When monoclinic ZrLi4CO6 (space group C2, No. 5) (fixed Li4TiCO6 cell) is calculated with r²SCAN (remark: doubtful), the harmonic mean of the directional hole effective masses is 1.915 m_e. When tetragonal RbCsCl2 (space group P4/mmm, No. 123) (+2% biaxial strain parallel to (001)) is calculated with PBE (remark: doubtful), the harmonic mean of the directional hole effective masses is 1.753 m_e. We ran GLLB-SC on monoclinic SiGe3O8 (space group C2, No. 5) (uniaxial strain ∥ [010]: +2%, transverse dimensions constant) and found that its harmonic mean of the directional hole effective masses is 3.524 m_e. When orthorhombic tantalum pentoxide (Ta2O5) (space group Pmmn, No. 59) (uniaxially strained by -0.75% along [001]) is calculated with PBEsol, the harmonic mean of the directional hole effective masses is 2.086 m_e, the E_strained − E_unstrained is 1.706 meV/atom and the uniaxial normal stress (compression negative) is -5.212 GPa. We ran LAK on orthorhombic Zr2ScKO6 (space group Pmm2, No. 25) (remark: doubtful) and found that its harmonic mean of the directional hole effective masses is 2.311 m_e. We ran PBE on trigonal AsGa3N4 (space group P3m1, No. 156) (remark: doubtful: the gap is so narrow that the bands may be inverted) and found that its harmonic mean of the directional hole effective masses is 1.270 m_e. When cassiterite (tin dioxide) is calculated with LDA, the harmonic mean of the directional hole effective masses is 1.409 m_e. When monoclinic AlGaIn2O6 (space group Cm, No. 8) (-1% biaxial strain parallel to (001)) is calculated with PBEsol, the harmonic mean of the directional hole effective masses is 2.492 m_e, the E_strained − E_unstrained is 1.851 meV/atom and the mean biaxial stress (tension positive) is -2.287 GPa. We ran r2SCAN+D3(BJ)-ATM on trigonal AlGa2PAs2 (space group P3m1, No. 156) and found that its harmonic mean of the directional hole effective masses is 0.206 m_e, its Hill shear modulus is 49.79 GPa, its Hill-averaged Young's modulus is 123.8 GPa, its elastic stiffness c11 is 155.6 GPa and its elastic stiffness c12 is 47.42 GPa. We ran r²SCAN on orthorhombic Ti2PbBaO6 (space group Pmm2, No. 25) (-3% biaxial strain parallel to (100)) (remark: doubtful: it relaxed to a cell whose proportions differ from the given one's by over 8%) and found that its harmonic mean of the directional hole effective masses is 1.278 m_e, its E_strained − E_unstrained is 17.14 meV/atom and its mean biaxial stress (tension positive) is -7.509 GPa. When β-quartz GeO2 (space group P6222) (at 12 GPa) is calculated with PBEsol, the harmonic mean of the directional hole effective masses is 2.529 m_e. When tetragonal SnSi3Ge4 (space group P-4m2, No. 115) (uniaxially strained by -1.6% along [001]) is calculated with PBE (remark: doubtful: the gap is so narrow that the bands may be inverted), the harmonic mean of the directional hole effective masses is 0.083 m_e. We ran LDA on orthorhombic CdSrS2O8 (space group Amm2, No. 38) (remark: doubtful) and found that its harmonic mean of the directional hole effective masses is 3.666 m_e. We ran vdW-DF-cx on InScO3 (space group P3m1) (remark: doubtful) and found that its harmonic mean of the directional hole effective masses is 0.991 m_e. We ran PBE on Na2BiSbO6 (space group R3) (remark: doubtful) and found that its harmonic mean of the directional hole effective masses is 6.258 m_e. We ran LDA on GaAlO3 (space group Cm) (+2.4% shear strain between [001] and [010]) and found that its harmonic mean of the directional hole effective masses is 3.267 m_e. We ran PBE on Ba3ZrHf2O9 (space group Cmmm) (remark: doubtful) and found that its harmonic mean of the directional hole effective masses is 1.247 m_e. We ran PBEsol on In3AlGa2P6 (space group P31m) (+2% biaxial strain in the (0001) plane, other dimensions held) and found that its harmonic mean of the directional hole effective masses is 0.206 m_e, its E_strained − E_unstrained is 9.654 meV/atom and its mean biaxial stress (tension positive) is 3.255 GPa. When tetragonal scandium tantalate (ScTaO4) (space group P-4m2, No. 115) (under 2.5 GPa) is calculated with PBEsol, the harmonic mean of the directional hole effective masses is 1.157 m_e. When monoclinic NbTaO5 (space group Pm, No. 6) is calculated with LDA (remark: doubtful), the harmonic mean of the directional hole effective masses is 1.999 m_e. When rhombohedral GaIn2BiSe6 (space group R3, No. 146) is calculated with PBE+D3(BJ), the harmonic mean of the directional hole effective masses is 0.565 m_e. We ran WC on cubic NbVLi2O6 (space group Fm-3m, No. 225) (remark: doubtful) and found that its harmonic mean of the directional hole effective masses is 1.572 m_e. When a nanosheet of Pt2SnS2Te3Se (ε = +2.4% along the shortest lattice translation, zero transverse strain) is calculated with r²SCAN, the harmonic mean of the directional hole effective masses is 0.885 m_e, the E_strained − E_unstrained is 5.384 meV/atom and the uniaxial membrane stress (negative in compression) is 1.726 N/m. When monoclinic Zn3MgO4 (space group Cm, No. 8) (uniaxially strained by -0.5% along [001]) is calculated with PBE, the harmonic mean of the directional hole effective masses is 0.676 m_e, the E_strained − E_unstrained is 0.111 meV/atom and the uniaxial normal stress (compression negative) is -0.585 GPa.